| Compound | Symmetry | Case | Method | Result |
|---|---|---|---|---|
| (201̄)-oriented monoclinic CaBi₂O₄ surface | C2/m, no. 12 | top layer BiO, then O | r²SCAN | outward relaxation of surface Bi atoms relative to the slab center -0.16 Å; outward relaxation of surface O atoms relative to the slab center -0.16 Å |
| (111)-oriented orthorhombic Ce₃Tl₅ surface | Cmcm, no. 63 | top layer Ce, then Ce and 3 Tl | r²SCAN | outward relaxation of surface Ce atoms relative to the slab center -0.13 Å |
| (110)-oriented monoclinic C₁₂H₁₂Cl₄Cu₂N₆ surface | C2/c, no. 15 | top layer H, then H (out of CH₂), N, H, CH (out of CH₂), C and 2 C | r2SCAN+rVV10 | outward relaxation of surface H atoms relative to the slab center -0.18 Å |
| (100)-oriented cubic GaCr₄S₈ surface | F4̄3m, no. 216 | top layer 2 S, then Cr₂S₂ | r²SCAN | outward relaxation of surface S atoms relative to the slab center 0.06 Å |